scalar-relativistic r²SCAN run on Kr–Cd pair (neutral atoms, isolated), lowest-energy state found, separate α and β spatial orbitals finished: ⟨S²⟩(R = 2.2 Å) = 0.00, ⟨S²⟩(R = 2.4 Å) = 0.00, ⟨S²⟩(R = 2.6 Å) = 0.00, ⟨S²⟩(R = 2.8 Å) = 0.00, ⟨S²⟩(R = 3 Å) = 0.00, ⟨S²⟩(R = 3.25 Å) = 0.00
scalar-relativistic r²SCAN run on S–Se pair (neutral atoms, isolated), lowest-energy state found, separate α and β spatial orbitals finished: ⟨S²⟩(R = 0.2 Å) = 2.00, ⟨S²⟩(R = 0.25 Å) = 2.00, ⟨S²⟩(R = 0.3 Å) = 2.00, ⟨S²⟩(R = 0.35 Å) = 6.01, ⟨S²⟩(R = 0.4 Å) = 6.01, ⟨S²⟩(R = 0.45 Å) = 6.01
scalar-relativistic r²SCAN run on free pair of neutral barium atoms, lowest-energy state found, separate α and β spatial orbitals finished: ⟨S²⟩(R = 0.35 Å) = 1.01, ⟨S²⟩(R = 0.4 Å) = 2.00, ⟨S²⟩(R = 0.45 Å) = 2.00, ⟨S²⟩(R = 0.5 Å) = 0.00, ⟨S²⟩(R = 0.6 Å) = 0.00, ⟨S²⟩(R = 0.7 Å) = 1.00
scalar-relativistic r²SCAN run on Cu–Cd pair (neutral atoms, isolated), lowest-energy state found, separate α and β spatial orbitals finished: ⟨S²⟩(R = 1.3 Å) = 0.76, ⟨S²⟩(R = 1.4 Å) = 0.76, ⟨S²⟩(R = 1.5 Å) = 0.76, ⟨S²⟩(R = 1.6 Å) = 0.76, ⟨S²⟩(R = 1.8 Å) = 0.77, ⟨S²⟩(R = 2 Å) = 0.77